First-principles data

Calculations on Na2Sb2STe2Se [#1] with HSE06 hybrid DFT yield a calculated min. direct gap of 0.930 eV and a reciprocal of the direction-averaged inverse hole effective mass of 0.243 m0. Calculations on Li4GaBr5 [I4/m] with DFT (PBEsol) yield a calculated min. direct gap of 2.397 eV.